Computed values

According to DFT-PBEsol, NaB2P2 (Pmm2) has a formation energy of -0.10 eV per atom.

According to r²SCAN+rVV10, TlPdKP2 (Cmcm) has a formation energy of -0.37 eV per atom.